First-principles data

When a (010)-oriented surface of ordered Mg0.5Cd0.5S0.5Se0.5 [No. 8] (d_slab = 6.3 Å) is calculated with DFT-HSE06, the computed smallest valence-to-conduction band gap at the same k-point is 3.273 eV.
We ran r²SCAN+rVV10 on Ni at the Pt position (Ni_Pt) in L12 Pt3In [No. 221] (1 out of 24) and found that its density of electronic states g(E) within roughly 0.4 eV on either side of the Fermi level is 0.703 states/eV per atom.